Computed values

- Mg_Ga with added H near the a-Al$_2$O$_3$/a-InGaZnO$_4$ interface, 2.3 Å into the amorphous InGaZnO4 from interface 1: r2SCAN (remark: one site in one model; this method missed its lab check) O-H bond length (charge state 0) 0.981 Å, harmonic O-H stretch wavenumber (charge state 0) 3435 cm-1, anharmonic O-H stretch wavenumber (charge state 0) 3172 cm-1, harmonic O-D stretch wavenumber (charge state 0) 2501 cm-1, anharmonic O-D stretch wavenumber (charge state 0) 2363 cm-1